First-principles data

- BaTiSe<sub>3</sub> [Cmc2<sub>1</sub>]: r2SCAN+rVV10 theoretical density 5.43 g/cm³, E<sub>hull</sub> (compound itself excluded from the hull) -5 meV/atom, E<sub>coh</sub> 4.83 eV atom⁻¹
- Ca<sub>4</sub>SbPO [P4/nmm]: r2SCAN+rVV10 theoretical density 3.33 g/cm³, E<sub>hull</sub> (compound itself excluded from the hull) 4 meV/atom, E<sub>coh</sub> 4.48 eV atom⁻¹
- CuH [P6<sub>3</sub>mc]: DFT-r2SCAN theoretical density 6.81 g/cm³, E<sub>hull</sub> (compound itself excluded from the hull) 116 meV/atom, E<sub>coh</sub> 3.00 eV atom⁻¹; vs lab value: density 6.39 g/cm³ (wurtzite)
- Cs<sub>2</sub>Cu<sub>3</sub>ZrF<sub>12</sub> [R-3m]: DFT-r2SCAN theoretical density 4.26 g/cm³, E<sub>hull</sub> (compound itself excluded from the hull) 1 meV/atom, E<sub>coh</sub> 4.39 eV atom⁻¹
- PbTa<sub>2</sub>S<sub>2</sub> [P-6m2]: r2SCAN+rVV10 theoretical density 9.97 g/cm³, E<sub>coh</sub> 5.60 eV atom⁻¹, Fermi-level density of states 0.326 per eV per atom
- ScNiB<sub>2</sub> [Pnma]: DFT-r2SCAN theoretical density 5.06 g/cm³, E<sub>hull</sub> (compound itself excluded from the hull) 95 meV/atom, E<sub>coh</sub> 5.90 eV atom⁻¹, Fermi-level density of states 0.44 per eV per atom
- Cu<sub>2</sub>Mn<sub>3</sub>F<sub>10</sub> [P-1]: r2SCAN+U theoretical density 4.54 g/cm³
- KTl<sub>2</sub>TaTe<sub>4</sub> [I-42m]: r2SCAN+rVV10 theoretical density 6.53 g/cm³, E<sub>hull</sub> (compound itself excluded from the hull) 7 meV/atom, E<sub>coh</sub> 3.55 eV atom⁻¹